{"compound": "Tl₂SrMoO₅", "space_group": "I4mm", "method": "DFT (r2SCAN)", "density [g/cm³]": 6.94, "energy above competing phases [meV/atom]": 120, "cohesive energy [eV/atom]": 4.81}